Simulation summary

* AuTePSe (space group No. 160): PBEsol+D3(BJ) (remark: doubtful: it includes the strain energy of another functional's geometry) formation energy 0.2 eV per atom